First-principles data

Ga2SeS (Pmn21) was studied in PBEsol+D3(BJ), where its calculated direct band gap equals 1.755 eV.